DFT results

r2SCAN on HSE06 geometries gives Sb on Ga's site in zinc-blende GaP (F-43m) (charge -1, spin 1/2, about C3v symmetry, nucleus: P with 4 Ga at 2.34 to 2.36 Å, 5.51 Å from the atom with the most spin, mean of 3 alike) (remark: the isotropic part lacks core polarization) a ³¹P Fermi contact hyperfine constant of 51.1 MHz and a ³¹P anisotropic hyperfine coupling constant b (A∥ = a + 2b) of 2.58 MHz.